| crystal | symmetry | functional | average volume per atom [Å³ per atom] |
|---|---|---|---|
| Na$_4$AgI$_5$ | R$\bar{3}$m | r2SCAN meta-GGA | 32.6 |